r²SCAN run on AgCu2TaS4 (space group P-42m), at 300 K finished: lattice thermal conductivity within one 100 nm grain (a) = 1.9 W/(m K), lattice thermal conductivity within one 100 nm grain (b) = 1.9 W/(m K), lattice thermal conductivity within one 100 nm grain (c) = 1.3 W/(m K)
HSE run on glaserite-type rubidium lutetium double phosphate finished: electronic permittivity = 2.59, refractive index = 1.61, birefringence = 0.032, reflectance below the gap = 0.055, electronic polarisability = 18.5 Å³ per formula unit
r²SCAN run on Ca-Mg-Ag compound CaMgAg (space group Pnma) (remark: without LO-TO splitting) finished: highest zone-center phonon = 224 cm⁻¹
r²SCAN run on lanthanum nickel silicide LaNiSi (space group I41md) finished: resistivity at 300 K (a) = 100 μΩ cm, resistivity at 300 K (c) = 160 μΩ cm
r²SCAN run on indium(II) sulfide (space group Pnnm) finished: mean longitudinal polar phonon = 33 meV
r²SCAN + SOC run on half-Heusler LuNiSb (space group F-43m), n-type carriers (remark: The undoped crystal's own electrons and holes change the coefficient by 10 μV/K or more up to 10¹⁸ per cm³ at 300 K, up to 10¹⁹ at 600 K and up to 10²⁰ at 900 K, and the second set's often at heavier doping and lower temperature too. Those values, of which some even have their sign reversed, hang on the gap, and on giving electrons and holes the same relaxation time. HSE06 gives these bands a gap of 0.31 eV) finished: highest power factor over relaxation time (300 K) = 23 ×10¹⁰ W/(m K² s), highest power factor over relaxation time (600 K) = 56 ×10¹⁰ W/(m K² s), highest power factor over relaxation time (900 K) = 95 ×10¹⁰ W/(m K² s)
r²SCAN run on edgarbaileyite (Hg6Si2O7), evaluated at temperature T = 300 K finished: median free path (heat carriers) = 13 nm, median speed (heat carriers) = 1.5 km/s, median lifetime (heat carriers) = 9.0 ps
r²SCAN + SOC run on Ca6Si2O (space group Fm-3m), n-type carriers (remark: The undoped crystal's own electrons and holes change the coefficient by 10 μV/K or more up to 10¹⁸ per cm³ at 600 K and up to 10¹⁹ at 900 K, and the second set's often at heavier doping and lower temperature too. Those values hang on the gap, and on giving electrons and holes the same relaxation time. r2SCAN usually makes a gap too narrow. HSE06 gives these bands a gap of 0.73 eV) finished: highest power factor over relaxation time (300 K) = 5.0 ×10¹⁰ W/(m K² s), highest power factor over relaxation time (600 K) = 13 ×10¹⁰ W/(m K² s), highest power factor over relaxation time (900 K) = 31 ×10¹⁰ W/(m K² s)